First-principles data

At the r2SCAN level, W in #229 (in shear on (001) along [100], other stresses relaxed) shows a strain normal to the shear plane at 21% shear strain of 2.3 %, a strain normal to the shear plane at 23.7% shear strain of 3.5 %, a strain normal to the shear plane at 24.5% shear strain of 4.0 %, a strain normal to the shear plane at 25.4% shear strain of 5.1 %, a strain normal to the shear plane at 26.2% shear strain of 8.9 % and a strain normal to the shear plane at 28% shear strain of 30.3 %.
At the r2SCAN level, SiC in #216 (in shear on (111) along [-1-12], other stresses relaxed) shows a strain normal to the shear plane at 33.2% shear strain of 5.0 % and a strain normal to the shear plane at 35% shear strain of 6.1 %.
According to r2SCAN, C in #227 (in shear on (110) along [001], other stresses relaxed) has a strain normal to the shear plane at 19.2% shear strain of 3.3 % and a strain normal to the shear plane at 20.1% shear strain of 3.8 %.
According to r2SCAN, MoSi2 in #139 (C11b structure, in shear on (001) along [110], other stresses relaxed) has a strain normal to the shear plane at 1.4% shear strain of 0.0 %, a strain normal to the shear plane at 3.5% shear strain of 0.0 %, a strain normal to the shear plane at 7% shear strain of 0.1 %, a strain normal to the shear plane at 10.5% shear strain of 0.4 %, a strain normal to the shear plane at 14% shear strain of 0.7 % and a strain normal to the shear plane at 17.5% shear strain of 1.3 %.
According to r2SCAN, AlRu in #221 (under a constant hydrostatic pressure of 8 GPa, in shear on (110) along [001], other stresses relaxed, stress and strain counted from the hydrostatic state) (remark: run without spin, though a magnetic state lies lower at the highest stress) has a strain normal to the shear plane at 1.4% shear strain of 0.0 %, a strain normal to the shear plane at 3.5% shear strain of 0.2 %, a strain normal to the shear plane at 7% shear strain of 0.7 %, a strain normal to the shear plane at 10.5% shear strain of 1.4 %, a strain normal to the shear plane at 14% shear strain of 2.4 % and a strain normal to the shear plane at 17.5% shear strain of 3.6 %.
At the r2SCAN level, NiAl in Pm-3m (in shear on (110) along [001], other stresses relaxed) shows a strain normal to the shear plane at 1.4% shear strain of 0.0 %, a strain normal to the shear plane at 3.5% shear strain of 0.2 %, a strain normal to the shear plane at 7% shear strain of 0.9 %, a strain normal to the shear plane at 10.5% shear strain of 1.9 %, a strain normal to the shear plane at 14% shear strain of 3.2 % and a strain normal to the shear plane at 17.5% shear strain of 4.7 %.
At the r2SCAN level, a periodically ordered alloy containing 1 As_N per 8 N lattice sites in AlN in #186 (wurtzite structure, neutral Al8N7As cell of symmetry P3m1, in shear on (10-10) along [-12-10], other stresses relaxed) shows a strain normal to the shear plane at 1.4% shear strain of 0.0 %, a strain normal to the shear plane at 3.5% shear strain of 0.1 %, a strain normal to the shear plane at 7% shear strain of 0.4 %, a strain normal to the shear plane at 10.5% shear strain of 0.9 %, a strain normal to the shear plane at 14% shear strain of 1.6 % and a strain normal to the shear plane at 15.8% shear strain of 2.0 %.
At the r2SCAN level, ZnO in #186 (wurtzite structure, in shear on (10-11) along [-12-10], other stresses relaxed) shows a strain normal to the shear plane at 21% shear strain of 0.3 %, a strain normal to the shear plane at 24.5% shear strain of 0.5 %, a strain normal to the shear plane at 26.4% shear strain of 0.6 %, a strain normal to the shear plane at 28% shear strain of 0.7 %, a strain normal to the shear plane at 28.9% shear strain of 0.8 % and a strain normal to the shear plane at 29.8% shear strain of 0.9 %.
At the r2SCAN level, La2O3 in #164 (A-type structure, in shear on (0001) along [-12-10], other stresses relaxed) (remark: the indices depend on the axes' setting, which may be turned 180° about c from the usual one) shows a strain normal to the shear plane at 1.4% shear strain of 0.0 %, a strain normal to the shear plane at 3.5% shear strain of 0.2 %, a strain normal to the shear plane at 7% shear strain of 0.8 %, a strain normal to the shear plane at 10.5% shear strain of 1.8 %, a strain normal to the shear plane at 14% shear strain of 3.0 % and a strain normal to the shear plane at 17.5% shear strain of 4.4 %.
At the r2SCAN level, GaAs in F-43m (under a constant hydrostatic tension of 2 GPa, in shear on (111) along [11-2], other stresses relaxed, stress and strain counted from the hydrostatic state) shows a strain normal to the shear plane at 21% shear strain of 0.3 %, a strain normal to the shear plane at 24.5% shear strain of 0.2 %, a strain normal to the shear plane at 28% shear strain of 0.1 %, a strain normal to the shear plane at 31.5% shear strain of -0.1 %, a strain normal to the shear plane at 35% shear strain of -0.4 % and a strain normal to the shear plane at 38.5% shear strain of -0.7 %.
According to r2SCAN, Cu in #225 (in biaxial tension in (111), equal strains in the plane, free along its normal) has an out-of-plane strain at 0.8% biaxial strain of -0.6 %, an out-of-plane strain at 2% biaxial strain of -1.4 %, an out-of-plane strain at 4% biaxial strain of -2.9 %, an out-of-plane strain at 6% biaxial strain of -4.4 %, an out-of-plane strain at 8% biaxial strain of -6.0 % and an out-of-plane strain at 10% biaxial strain of -7.6 %.
At the r2SCAN level, an ordered alloy with Si on 1 of 2 Ge sites in Ge in Fd-3m (neutral GeSi cell of symmetry F-43m, in shear on (111) along [11-2], other stresses relaxed) shows a strain normal to the shear plane at 1.4% shear strain of 0.0 %, a strain normal to the shear plane at 3.5% shear strain of 0.0 %, a strain normal to the shear plane at 7% shear strain of 0.1 %, a strain normal to the shear plane at 10.5% shear strain of 0.2 %, a strain normal to the shear plane at 14% shear strain of 0.2 % and a strain normal to the shear plane at 17.5% shear strain of 0.2 %.
According to r2SCAN, CoSi2 in #225 (fluorite-type structure, in biaxial tension in (111), equal strains in the plane, free along its normal) (remark: past the first instability in r2SCAN) has an out-of-plane strain at 18% biaxial strain of -6.8 %, an out-of-plane strain at 20% biaxial strain of -7.5 %, an out-of-plane strain at 22% biaxial strain of -8.3 % and an out-of-plane strain at 24% biaxial strain of -9.1 %.
At the r2SCAN level, ZrB2 in #191 (AlB2-type structure, in shear on (10-10) along [-12-10], other stresses relaxed) shows a strain normal to the shear plane at 1.4% shear strain of 0.0 %, a strain normal to the shear plane at 3.5% shear strain of 0.1 %, a strain normal to the shear plane at 7% shear strain of 0.3 %, a strain normal to the shear plane at 10.5% shear strain of 0.6 %, a strain normal to the shear plane at 14% shear strain of 1.1 % and a strain normal to the shear plane at 17.5% shear strain of 1.7 %.
At the r2SCAN level, TiSrO3 in #221 (cubic perovskite structure, in shear on (110) along [1-10], other stresses relaxed) (remark: in r2SCAN the structure is unstable, or nearly so, even before it's strained) shows a strain normal to the shear plane at 21% shear strain of 4.3 %, a strain normal to the shear plane at 24.5% shear strain of 5.7 %, a strain normal to the shear plane at 28% shear strain of 7.3 %, a strain normal to the shear plane at 31.5% shear strain of 8.9 %, a strain normal to the shear plane at 35% shear strain of 10.7 % and a strain normal to the shear plane at 38.5% shear strain of 12.4 %.
At the r2SCAN level, NbN in #225 (in shear on (110) along [1-10], other stresses relaxed) (remark: in r2SCAN the structure is unstable, or nearly so, even before it's strained) shows a strain normal to the shear plane at 1.4% shear strain of 0.0 %, a strain normal to the shear plane at 3.5% shear strain of 0.3 %, a strain normal to the shear plane at 7% shear strain of 1.3 %, a strain normal to the shear plane at 10.5% shear strain of 2.8 %, a strain normal to the shear plane at 14% shear strain of 4.6 % and a strain normal to the shear plane at 17.5% shear strain of 7.0 %.